[r2SCAN + SOC] clinoenstatite-type MgGeO3, electron transport: Seebeck coefficient at 900 K and a carrier concentration of 1e+18 cm⁻³ = -514 μV/K, Seebeck coefficient at 900 K and a carrier concentration of 1e+19 cm⁻³ = -318 μV/K, Seebeck coefficient at 900 K and a carrier concentration of 1e+20 cm⁻³ = -140 μV/K
[HSE06] PrAgPb (P63mc), electrons: Seebeck coefficient at 900 K and a carrier concentration of 1e+18 cm⁻³ = -28 μV/K, Seebeck coefficient at 900 K and a carrier concentration of 1e+19 cm⁻³ = -29 μV/K, Seebeck coefficient at 900 K and a carrier concentration of 1e+20 cm⁻³ = -32 μV/K, Seebeck coefficient at 900 K and a carrier concentration of 1e+21 cm⁻³ = -44 μV/K
[r2SCAN + SOC] NaBH4 (#137), holes: Seebeck coefficient at 900 K and a carrier concentration of 1e+18 cm⁻³ = 842 μV/K, Seebeck coefficient at 900 K and a carrier concentration of 1e+19 cm⁻³ = 644 μV/K, Seebeck coefficient at 900 K and a carrier concentration of 1e+20 cm⁻³ = 446 μV/K, Seebeck coefficient at 900 K and a carrier concentration of 1e+21 cm⁻³ = 254 μV/K
[HSE06 + SOC] Al2MgH8 (#164), electron transport: Seebeck coefficient at 900 K and a carrier concentration of 1e+18 cm⁻³ = -673 μV/K, Seebeck coefficient at 900 K and a carrier concentration of 1e+19 cm⁻³ = -474 μV/K, Seebeck coefficient at 900 K and a carrier concentration of 1e+20 cm⁻³ = -279 μV/K, Seebeck coefficient at 900 K and a carrier concentration of 1e+21 cm⁻³ = -109 μV/K